Calculated properties

TaRuCoGa (F-43m) / HSE03 / net spin moment: 0.2 μ_B/atom
SrRhAg₂F₈ (I-4m2) / HSE06 / net spin moment: 0.1 μ_B/atom
Y2Co2In (P4/mbm) / PBEsol (remark: doubtful) / net spin moment: 0.1 μ_B/atom
TmCd₃ (Pm-3m) / PBEsol+SOC / net spin moment: 0.3 μ_B/atom
FeCo₂Pt₄Ni (P2/m), +1% equibiaxial strain in (100) / r2SCAN / net spin moment: 1.2 μ_B/atom
Mo₄Cr₃WMn₄In₄ (P-43m) / TM (remark: doubtful) / net spin moment: 0.5 μ_B/atom
AlB2-type CrB2 (P6/mmm), +0.5% uniaxial strain along [0001] / PBEsol / net spin moment: 0.0 μ_B/atom
FrCrSe₂ (R-3m) / MS2 / net spin moment: 0.7 μ_B/atom